According to r2SCAN, a Zn atom (bonded to 5 O; 3.40 Å from the defect) at an O vacancy holding one H (charge -1; as H on metal; the missing O was bonded to 1 In, 1 Ga and 1 Zn; nearest metals In at 1.7 Å, Ga at 1.8 Å, Zn at 2.1 Å, Zn at 2.8 Å and Ga at 3.1 Å) in amorphous InGaZnO4 (cooled at 3 K/ps) (remark: not checked against measurements; a learned potential made the glass; metals trap two of the electrons, and in HSE06 such forms are almost never as stable as charge +1; without the cell's charged background, about 0.2 eV higher per unit of positive charge; with the core hole its sign may differ) has an initial-state Zn 1s binding-energy shift (relative to its element's mean in the defect-free film) of -0.09 eV and an initial-state Zn 1s binding-energy shift (relative to the same atom without the defect) of 0.01 eV.